- amorphous Ga-Zn oxide (Ga:Zn = 1:1), O atom (bonded to 1 Ga and 3 Zn; 3.29 Å from the defect) at interstitial H (charge +1; as a hydroxyl; nearest metals Ga at 2.4 Å, Ga at 2.5 Å, Zn at 2.8 Å, Zn at 2.8 Å and Ga at 3.0 Å): r²SCAN (remark: such values missed their lab check; a learned potential made the glass) ¹⁷O QCC (C_Q) -1.29 MHz, η_Q 0.54
- amorphous In-Ga oxide (In:Ga = 1:5), O atom (bonded to 1 In and 2 Ga; 3.37 Å from the defect) at an O vacancy (charge +2; the missing O was bonded to 1 In and 2 Ga; nearest metals Ga at 2.5 Å, In at 2.7 Å, In at 3.4 Å, Ga at 3.6 Å and Ga at 3.7 Å): LAK on r²SCAN geometries (remark: such values missed their lab check; a learned potential made the glass; includes a lasting rearrangement of the glass) ¹⁷O QCC (C_Q) 4.80 MHz
- non-crystalline Ga-Zn oxide of metal composition Ga:Zn = 2:1, O atom (bonded to 2 Ga and 2 Zn at 1.85 to 2.24 Å), quenched sample no. 5, free of defects: HSE06 on r²SCAN geometries (remark: such values missed their lab check; a learned potential made the glass) ¹⁷O QCC (C_Q) 2.82 MHz
- non-crystalline In-Ga oxide of metal composition In:Ga = 2:1, O atom (bonded to 1 In and 2 Ga; 2.85 Å from the defect) at an O vacancy (charge +2; the missing O was bonded to 1 In and 2 Ga; nearest metals Ga at 2.6 Å, In at 2.7 Å, In at 2.9 Å, Ga at 2.9 Å and Ga at 3.5 Å): r²SCAN (remark: such values missed their lab check; a learned potential made the glass; includes a lasting rearrangement of the glass) ¹⁷O QCC (C_Q) 5.83 MHz, η_Q 0.14
- non-crystalline In-Ga oxide of metal composition In:Ga = 1:2, O atom (bonded to 1 In and 2 Ga; 2.61 Å from the defect) at interstitial H (charge -1; as H on metal; nearest metals Ga at 1.7 Å, In at 2.1 Å, Ga at 2.5 Å, Ga at 3.1 Å and Ga at 3.4 Å): LAK on r²SCAN geometries (remark: such values missed their lab check; a learned potential made the glass; usually not the lowest form at this charge) ¹⁷O QCC (C_Q) 5.00 MHz
- non-crystalline Ga-Zn oxide of metal composition Ga:Zn = 5:1, O atom (bonded to 2 Ga and 1 Zn; to 3 Ga and 1 Zn without the defect; 3.12 Å from the defect) at an O vacancy (charge 0; the missing O was bonded to 3 Ga; nearest metals Ga at 1.5 Å, Ga at 1.8 Å, Ga at 2.4 Å, Zn at 3.2 Å and Ga at 3.5 Å): r²SCAN (remark: such values missed their lab check; a learned potential made the glass) ¹⁷O QCC (C_Q) 5.95 MHz, η_Q 0.36
- amorphous mixed oxide of indium, gallium and zinc in the atomic proportions 2:3:1, O atom (neighbours Ga at 1.80 Å (which has 5 O), In at 2.03 Å (6 O), In at 2.11 Å (6 O); 3.92 Å from the defect) at an O vacancy (charge 0; the missing O was bonded to 1 In, 1 Ga and 2 Zn; nearest metals Ga at 1.3 Å, Zn at 1.8 Å, Zn at 1.9 Å, In at 2.4 Å and In at 3.3 Å): LAK on r²SCAN geometries (remark: such values missed their lab check; a learned potential made the glass; the sign means little, as η is near 1) ¹⁷O QCC (C_Q) 3.35 MHz, η_Q 0.90
- non-crystalline Ga-Zn oxide of metal composition Ga:Zn = 1:5, O atom (bonded to 1 Ga and 3 Zn; 3.93 Å from the defect) at interstitial H (charge -1; as a hydroxyl; nearest metals Zn at 2.3 Å, Zn at 2.3 Å, Zn at 2.4 Å, Zn at 2.4 Å and Zn at 2.5 Å): LAK on r²SCAN geometries (remark: such values missed their lab check; a learned potential made the glass; it may ionize in a larger cell; metals trap two of the electrons, and in HSE06 such forms are almost never as stable as charge +1; includes a lasting rearrangement of the glass) ¹⁷O QCC (C_Q) -2.49 MHz
- amorphous mixed oxide of indium, gallium and zinc in the atomic proportions 1:4:1, O atom (bonded to 1 In, 2 Ga and 1 Zn; 2.51 Å from the defect) at an O vacancy holding two H (charge 0; as two H on metals; the missing O was bonded to 1 In, 1 Ga and 1 Zn; nearest metals Zn at 2.1 Å, Ga at 2.2 Å, In at 2.6 Å, Ga at 2.8 Å and Zn at 3.1 Å): LAK on r²SCAN geometries (remark: such values missed their lab check; a learned potential made the glass) ¹⁷O QCC (C_Q) 1.70 MHz
- non-crystalline Ga-Zn oxide of metal composition Ga:Zn = 1:2, O atom (bonded to 1 Ga and 2 Zn; 3.08 Å from the defect) at interstitial H (charge -1; as H on metal; nearest metals Ga at 1.6 Å, Zn at 2.9 Å, Zn at 3.1 Å, Ga at 3.2 Å and Zn at 3.4 Å): LAK on r²SCAN geometries (remark: such values missed their lab check; a learned potential made the glass; usually not the lowest form at this charge; the sign means little, as η is near 1) ¹⁷O QCC (C_Q) 4.36 MHz
- InGaZnO4 in the amorphous phase, O atom (bonded to 2 In and 2 Zn; 3.22 Å from the defect) at an O vacancy with one H 3.5 Å away (charge -1; as H on metal; the missing O was bonded to 3 In and 1 Ga; the metals nearest to the vacant site are In at 1.6 Å, In at 1.8 Å, In at 2.2 Å, Zn at 3.5 Å and Ga at 3.6 Å): LAK on r²SCAN geometries (remark: such values missed their lab check; a learned potential made the glass; metals trap two of the electrons, and in HSE06 such forms are almost never as stable as charge +1) ¹⁷O QCC (C_Q) -2.25 MHz